DFT results

## hexagonal Nb3Co2In3 (P-62m)
MACE-MPA-0 (machine-learned potential) results
elastic constant C44: 60.40 GPa
Poisson's ratio (Hill average): 0.345
longitudinal speed of sound in a polycrystal: 4.798 km/s
transverse speed of sound in a polycrystal: 2.334 km/s
elastic Debye temperature: 302.4 K

## tetragonal Ga2Al2B3Sb7 (I-4m2)
GGA-PBEsol results
elastic constant C44: 47.55 GPa
Poisson's ratio (Hill average): 0.258
Vickers hardness (empirical estimate): 5.956 GPa
longitudinal speed of sound in a polycrystal: 4.738 km/s
transverse speed of sound in a polycrystal: 2.708 km/s
elastic Debye temperature: 311.5 K